We ran DFT (r2SCAN) on SnCrGaO<sub>6</sub>(100) [P4<sub>2</sub>nm, No. 102] (top layer 3 O, then GaCrSn, from the bulk band edges) and found that its electron affinity is 6.9 eV.